According to RPBE on rescaled r2SCAN geometries, B trapped at a vacancy of Co in CoSi2 in Fm-3m (B next to 8 Si) (remark: not checked against measurements; the lowest interstitial has a host atom off its site, which may take a high barrier to reach; in the undisturbed crystal it would dissolve less, bind to vacancies much more strongly and perhaps move faster) has a binding energy Eb between the vacancy and the B interstitial (zero-point vibrations omitted, positive if binding is favourable) of 1.40 eV and a B–vacancy binding energy (relative to interstitial B, positive for attraction, with r2SCAN ZPE correction) of 1.40 eV.

According to HSE06 on r2SCAN geometries, an O atom (bonded to 2 In and 2 Zn at 1.94 to 2.23 Å) in amorphous In-Zn oxide (In:Zn = 2:1) (defect-free, quenched sample 4) (remark: such values missed their lab check; a learned potential made the glass; the sign means little, as η is near 1) has a ¹⁷O quadrupole coupling C_Q (eQV_zz/h) of 3.16 MHz.

At the DFT-r2SCAN level, a Ga atom (bonded to 5 O at 1.86 to 2.08 Å) in amorphous In-Ga-Zn oxide (In:Ga:Zn = 1:2:1) (defect-free, quenched sample 5) (remark: such values missed their lab check; a learned potential made the glass) shows a C_Q(⁷¹Ga) of -15.8 MHz and a quadrupolar asymmetry parameter ηQ of 0.69.

According to HSE06 ΔSCF on r2SCAN+rVV10 geometries, a surface O atom (bonded to H and Si; donating an H bond to O; 1.2 Å below the adsorbate-free surface's top heavy atom) beside reacted H2O (split into CH4O (with CH3 from the slab, with no bond to the surface) and H (on O)) on (101) surface of α-cristobalite SiO2 with OCH3 at a coverage of 4.9 nm⁻² (adsorbed at a surface density of 0.61 × 10¹⁴ per cm²) (remark: its lab check passed, but had no case like this; other products may be lower) has a BE(O 1s) relative to E_vac of the surface prior to adsorption (single-line experimental calibration) of 536.59 eV and a XPS chemical shift of O 1s from the substrate component of -0.21 eV.

According to PBEsol ΔSCF on r2SCAN geometries, the Ta_i defect in monoclinic HfO2 (charge +3, atom: Ta with 7 O at 2.03 to 2.35 Å and 1 Hf at 2.52 Å, part of the defect) (remark: such values missed their lab check, which had only other elements; the ground state's spin is unsure; the frozen core may make Ta's shifts 10 to 20% too large) has a Ta 4f core-level shift with respect to Ta_Hf in the +1 charge state of -1.73 eV.

According to r2SCAN+rVV10//rev-vdW-DF2, the reaction Ti(CH3)(NH3)Cp2* → Ti(NH3)Cp2* + CH3* on N/Ti-terminated TiN(100) (remark: this method puts whole depositions too far uphill) has an energy change of the surface reaction, each species adsorbed on its own of -0.17 eV.

At the DFT-r2SCAN level, an O atom (bonded to 1 Ga and 2 Zn; 2.99 Å from the defect) at an O vacancy with one H 3.9 Å away (charge -1; as H on metal; the missing O was bonded to 1 Ga and 3 Zn; the metals nearest to the vacant site are Zn at 1.5 Å, Zn at 1.6 Å, Zn at 1.8 Å, Zn at 2.0 Å and Zn at 3.3 Å) in a-GaZnO (Ga:Zn = 1:2) (remark: not checked against measurements; a learned potential made the glass; metals trap two of the electrons, and in HSE06 such forms are almost never as stable as charge +1; without the cell's charged background, about 0.2 eV higher per unit of positive charge; with the core hole its sign may differ) shows an O 1s BE shift (initial state only) vs. mean O BE of the defect-free film of -0.37 eV and a change in the atom's initial-state O 1s binding energy on introducing the defect of 0.14 eV.

At the HISS level, an O vacancy near the interface of nitrided SiO2 on 4H-SiC(11-20) (z = 2.6 Å into a-SiO2 (z = 0 at interface 1), bonding neighbors: 2 Si) (remark: one site in one model; one charge is only metastable; its rebonding leaves an atom further out short of a bond; not converged with the cell's size; the same calculation in HSE06 missed its lab check) shows a thermodynamic transition level ε(+2/0) relative to the 4H-SiC valence band maximum of -0.01 eV.

At the one-shot HSE06 on r2SCAN+rVV10 orbitals and geometries level, a Pca2_1 ZrO2 (011) slab in vacuum (6 cation layers) (c as the polar axis, uptake of 3 H2O per surface plus transfer of 1 H⁺ from the positive to the negative surface, cell area 38 Å²) (remark: not checked against measurements; the bare film is only metastable; some molecules are loosely bound and turn easily; sensitive to the arrangement of H) shows a change in ionization potential relative to the bare film (from the bulk VBM, averaged over both surfaces) of -0.03 eV.

At the DFT-r2SCAN level, ZnTe:In (F-43m, N_In = 2.8×10²⁰ cm⁻³, 1.56% of Zn sites) (ordered doping with neutral centers, lattice parameters constrained to undoped r2SCAN+rVV10 values, excluding spin-orbit coupling) (remark: not checked against measurements; its carriers are neither clearly free nor bound) shows a CBM-referenced L-valley energy of the dopant-free host of 0.355 eV.

According to DLPNO-CCSD(T)/CBS//B3LYP-D4 plus ωB97M-V/SMD solvation, the process H2O + GeH(GeH3)(SiH3)2 → H2 + Ge(OH)(GeH3)(SiH3)2 in the aqueous phase (1 mol dm⁻³ in pure water, undissociated forms, no explicit solvent) (remark: checked against only a few measurements) has a free energy of reaction ΔGr (T = 25 °C) of 17.6 kJ/mol.

At the PBE0-D3(BJ)//ωB97X-D3(BJ) level, the gas-phase protolysis WCl5F + HF → WCl4F2 + HCl (remark: the same calculation in ωB97M-V missed its lab check on activation energies) shows a singlet TS enthalpy relative to isolated reactants (T = 298 K) of 74.6 kJ/mol.